Calculated properties

1. TcU2(131) surface (space group Cmmm, orthorhombic): r2SCAN+rVV10 surface energy σ 2.03 J/m²
2. rock-salt SrO (space group Fm-3m), (100) surface: r²SCAN surface energy σ 0.62 J/m²
3. orthorhombic CoP(210) surface: r²SCAN surface energy σ 1.21 J/m²
4. AgAlSnS4 (space group P4122), (001) surface: r²SCAN surface energy σ 0.50 J/m²